Calculated properties

Q: What does PET-OMAD-S (machine-learned potential) give for rhombohedral SnZn4Te5 (space group R-3m)?
A: The elastic stiffness coefficient c44 is 28.52 GPa, the Poisson's ratio (Hill) is 0.307, the polycrystalline longitudinal elastic wave velocity vl is 3.585 km s⁻¹, the transverse acoustic velocity vT in polycrystalline form is 1.893 km s⁻¹ and the Debye temperature ΘD from the average sound velocity is 218.2 K.